## InTeF (space group P2_1/m)
r2SCAN+rVV10 results
remark: has imaginary modes
frequency of the most unstable phonon mode: -60 cm-1
upper limit of the phonon spectrum: 466 cm-1
maximum ωLO(Γ): 466 cm-1

## Ba4AgF10 (space group R-3m)
r2SCAN meta-GGA results
remark: has imaginary modes
frequency of the most unstable phonon mode: -185 cm-1

## barium phosphate (space group P2_1/c)
r2SCAN meta-GGA results
remark: has imaginary modes
frequency of the most unstable phonon mode: -30 cm-1
upper limit of the phonon spectrum: 1103 cm-1
maximum ωLO(Γ): 1099 cm-1

## BaCuSnSe3 (space group P2_1/m)
r2SCAN+rVV10 results
remark: has imaginary modes
frequency of the most unstable phonon mode: -42 cm-1
upper limit of the phonon spectrum: 198 cm-1

## cubic BaVO3
r2SCAN+U results
remark: has imaginary modes
frequency of the most unstable phonon mode: -430 cm-1

## TiV2O6 (space group C2/m)
r2SCAN+U results
remark: has imaginary modes
frequency of the most unstable phonon mode: -156 cm-1
upper limit of the phonon spectrum: 1032 cm-1
maximum ωLO(Γ): 1022 cm-1

## SrSnF4 (space group P4/nmm)
r2SCAN+rVV10 results
remark: has imaginary modes
frequency of the most unstable phonon mode: -71 cm-1
upper limit of the phonon spectrum: 486 cm-1
maximum ωLO(Γ): 480 cm-1

## arsenic triselenide (space group R-3m)
r2SCAN+rVV10 results
remark: has imaginary modes
frequency of the most unstable phonon mode: -56 cm-1
upper limit of the phonon spectrum: 256 cm-1

## Sr4Sn3O10 (space group I4/mmm)
r2SCAN meta-GGA results
remark: has imaginary modes
frequency of the most unstable phonon mode: -159 cm-1
upper limit of the phonon spectrum: 823 cm-1
maximum ωLO(Γ): 783 cm-1

## C6H14Cl6N2Pt (space group R-3m)
r2SCAN+rVV10 results
remark: has imaginary modes
frequency of the most unstable phonon mode: -19 cm-1
upper limit of the phonon spectrum: 3295 cm-1
maximum ωLO(Γ): 3295 cm-1

## BaHfSe2S (space group P4/mmm)
r2SCAN+rVV10 results
remark: has imaginary modes
frequency of the most unstable phonon mode: -82 cm-1
upper limit of the phonon spectrum: 441 cm-1
maximum ωLO(Γ): 425 cm-1

## Sr2Ca2Bi2S (space group I4/mmm)
r2SCAN+rVV10 results
remark: has imaginary modes
frequency of the most unstable phonon mode: -29 cm-1
upper limit of the phonon spectrum: 415 cm-1
maximum ωLO(Γ): 415 cm-1

## TmAgS2 (space group I4_1md)
r2SCAN meta-GGA results
remark: has imaginary modes
frequency of the most unstable phonon mode: -65 cm-1
upper limit of the phonon spectrum: 344 cm-1
maximum ωLO(Γ): 324 cm-1

## Y2CuO4 (space group I4/mmm)
r2SCAN meta-GGA results
remark: has imaginary modes
frequency of the most unstable phonon mode: -161 cm-1
upper limit of the phonon spectrum: 657 cm-1
maximum ωLO(Γ): 657 cm-1

## Magnéli phase Ti6O11 (space group P-1)
r2SCAN+U results
remark: has imaginary modes
frequency of the most unstable phonon mode: -339 cm-1

## FeNiAs (space group Pm)
r2SCAN meta-GGA results
remark: has imaginary modes
frequency of the most unstable phonon mode: -21 cm-1

## Ba2Mg2MnF10 (space group C2/m)
r2SCAN+U results
remark: has imaginary modes
frequency of the most unstable phonon mode: -29 cm-1
upper limit of the phonon spectrum: 568 cm-1
maximum ωLO(Γ): 564 cm-1

## SrLu2F8 (space group C2/m)
r2SCAN meta-GGA results
remark: has imaginary modes
frequency of the most unstable phonon mode: -30 cm-1
upper limit of the phonon spectrum: 513 cm-1
maximum ωLO(Γ): 501 cm-1

## AlTaS4 (space group P2/m)
r2SCAN+rVV10 results
remark: has imaginary modes
frequency of the most unstable phonon mode: -153 cm-1

## Bi2SnF8 (space group C2/m)
r2SCAN meta-GGA results
remark: has imaginary modes
frequency of the most unstable phonon mode: -114 cm-1
upper limit of the phonon spectrum: 459 cm-1
maximum ωLO(Γ): 428 cm-1

## Rb3K2PuO6 (space group C2/m)
r2SCAN meta-GGA results
remark: has imaginary modes
frequency of the most unstable phonon mode: -10 cm-1
upper limit of the phonon spectrum: 649 cm-1

## calcium stannate (space group Imma)
r2SCAN meta-GGA results
remark: has imaginary modes
frequency of the most unstable phonon mode: -135 cm-1
upper limit of the phonon spectrum: 766 cm-1
maximum ωLO(Γ): 766 cm-1

## Ag2ZnAlF7 weberite
r2SCAN meta-GGA results
remark: has imaginary modes
frequency of the most unstable phonon mode: -25 cm-1
upper limit of the phonon spectrum: 681 cm-1
maximum ωLO(Γ): 681 cm-1

## Ca6ON2F3 (space group C2/m)
r2SCAN meta-GGA results
remark: has imaginary modes
frequency of the most unstable phonon mode: -107 cm-1